Simulation summary

## Cu$_{4}$Al$_{3}$ [R3m], (11-20) face, 4.1-Å-thick slab
OFR2 results
remark: doubtful
electronic density of states near the Fermi level (within about 0.2 eV): 0.374 states/eV per atom

## WPt$_{5}$Cu$_{4}$ [P4/mmm], (110) face, 7.8-Å-thick slab
hybrid DFT (HSE06) results
electronic density of states near the Fermi level (within about 0.2 eV): 0.346 states/eV per atom

## VW [Cmmm], (100) surface, 4.6 Å film
hybrid DFT (HSE06) results
electronic density of states near the Fermi level (within about 0.2 eV): 1.250 states/eV per atom

## MgIrZn [I4mm]
DFT-PBEsol results
electronic density of states near the Fermi level (within about 0.2 eV): 0.259 states/eV per atom
⟨v$_{F}$⟩: 7.453 10⁵ m/s
Hill shear modulus: 64.26 GPa
VRH-averaged elastic modulus E: 162.7 GPa
C$_{11}$: 186.9 GPa
C$_{12}$: 112.4 GPa

## WRh, (110) thin film, ~8 Å thick ({100} of the parent cubic lattice), outermost Rh replaced by Co
DFT (r2SCAN) results
electronic density of states near the Fermi level (within about 0.2 eV): 0.782 states/eV per atom
spin polarization near the Fermi level: -24.59 %
maximum local spin moment: 1.605 μB

## CoAl [P3m1], (11-20) face, 4.0-Å-thick slab
HSE03 results
electronic density of states near the Fermi level (within about 0.2 eV): 0.219 states/eV per atom
spin polarization near the Fermi level: 4.88 %
maximum local spin moment: 2.068 μB

## Pt2NiCu9 [P-3m1], (0001) surface, 6.3 Å film
r²SCAN+rVV10 results
electronic density of states near the Fermi level (within about 0.2 eV): 0.494 states/eV per atom

## Sc$_{3}$NiAl$_{5}$ [P-62m]
DFT (LDA) results
electronic density of states near the Fermi level (within about 0.2 eV): 0.359 states/eV per atom

## Zr$_{3}$NbN$_{4}$ [R-3m], (11-20) face, 8.0-Å-thick slab
r²SCAN+rVV10 results
electronic density of states near the Fermi level (within about 0.2 eV): 0.526 states/eV per atom

## CaMgLa$_{2}$ [P4mm], (110) face, 7.8-Å-thick slab
hybrid DFT (HSE06) results
remark: doubtful
electronic density of states near the Fermi level (within about 0.2 eV): 1.128 states/eV per atom

## PtCu4, (001) film, about 7 Å thick, with Fe for the outermost Cu
HSEsol results
electronic density of states near the Fermi level (within about 0.2 eV): 0.290 states/eV per atom
spin polarization near the Fermi level: -7.77 %
maximum local spin moment: 3.416 μB

## Ba$_{2}$IrO$_{3}$ [Immm], (001) face, 13.3-Å-thick slab
DFT (r2SCAN) results
electronic density of states near the Fermi level (within about 0.2 eV): 0.279 states/eV per atom

## Au$_{3}$Ag$_{4}$In$_{2}$ [C2/m]
HSEsol+SOC results
electronic density of states near the Fermi level (within about 0.2 eV): 0.267 states/eV per atom

## RhCo2Ni [P3m1], (11-20) surface, 6.4 Å film
hybrid DFT (HSE06) results
electronic density of states near the Fermi level (within about 0.2 eV): 0.241 states/eV per atom
spin polarization near the Fermi level: 10.19 %
maximum local spin moment: 2.217 μB

## BaPt$_{2}$AsSb [P2$_{1}$/m], (010) face, 6.9-Å-thick slab
hybrid DFT (HSE06) results
remark: doubtful: the cell's symmetry or starting geometry may have kept it from a lower structure
electronic density of states near the Fermi level (within about 0.2 eV): 0.401 states/eV per atom

## ordered Mg$_{1.5}$Zn$_{1.5}$La [R3m], (11-20) face, 5.0-Å-thick slab
SG4 results
remark: doubtful
electronic density of states near the Fermi level (within about 0.2 eV): 0.753 states/eV per atom

## Y$_{3}$CoTe [P2$_{1}$/m]
DFT (LDA) results
electronic density of states near the Fermi level (within about 0.2 eV): 0.801 states/eV per atom

## CaPtGe [P-62m]
hybrid DFT (HSE06) results
electronic density of states near the Fermi level (within about 0.2 eV): 0.309 states/eV per atom

## Pd$_{6}$CuAl$_{2}$ [Fmmm], (001) face, 6.1-Å-thick slab
HSE03 results
electronic density of states near the Fermi level (within about 0.2 eV): 0.333 states/eV per atom

## Y$_{6}$C$_{2}$NTe$_{3}$ [C2/m], (010) face, 16.9-Å-thick slab
hybrid DFT (HSE06) results
electronic density of states near the Fermi level (within about 0.2 eV): 0.323 states/eV per atom

## Rh$_{2}$Si [Pnma], (100) face, 8.0-Å-thick slab
DFT (r2SCAN) results
electronic density of states near the Fermi level (within about 0.2 eV): 0.671 states/eV per atom

## RhCu4Zn5 [P4/mmm], (110) surface, 4.2 Å film
r²SCAN+SOC results
remark: doubtful
electronic density of states near the Fermi level (within about 0.2 eV): 0.431 states/eV per atom

## ordered Hf$_{0.5}$Ti$_{0.5}$Ge$_{2}$ [C2/m]
optB88-vdW results
electronic density of states near the Fermi level (within about 0.2 eV): 0.560 states/eV per atom

## Ag8Cu [P-31m], (0001) surface, 13.9 Å film
DFT (LDA) results
electronic density of states near the Fermi level (within about 0.2 eV): 0.316 states/eV per atom